At the rev-vdW-DF2 level, *HCOOH → *COOH + *H over Rh(111) (remark: the saddle is mainly another motion than the bond's breaking) shows a C-H distance in the transition state (breaking bond) of 1.15 Å, a magnitude of the transition state's imaginary frequency (rigid slab) of 145 cm-1, a net Bader charge on the adsorbate in the transition state of -0.20 e and a zero-point correction to the forward barrier of -0.06 eV. At the r²SCAN level, Al vacancy in Al5Mo [R-3c] (remark: this method missed its lab check on diffusion in compounds) shows an effective formation energy (stoichiometric crystal at 300 °C) of 0.93 eV.